First-principles data

Ni_Hf in monoclinic HfO2 (No. 14) (charge +1, spin 1/2, about C1 symmetry, nucleus: Ni with 6 O at 1.84 to 2.06 Å, part of the defect, 1.95 Å from the atom with the most spin) was studied in PBEsol on HSE06 geometries (remark: not checked against measurements; a lower, rearranged state exists; the ground state is unsure; the sign means little, as η is near 1), where its ⁶¹Ni quadrupole coupling constant equals -10.6 MHz.